MACE-MPA-0 (machine-learned potential) predicts that Si3GeO8 [Cmmm] has a ΔE_f of -2.52 eV atom⁻¹. PET-MAD-S 1.6 (machine-learned potential) predicts that Pb₅CdTe₆ [C2/m] has a volume per atom of 33.9 Å³/atom. GGA-PBEsol gives ordered In₀.₅Ga₀.₂₅Al₀.₂₅N [P3m1] (+0.8% biaxial strain in the (0001) plane) a volume per atom of 13.3 Å³/atom. PBE+U predicts that Ba2CrAlO5 [Imma] has a total magnetic moment per atom of 0.00 μB per atom.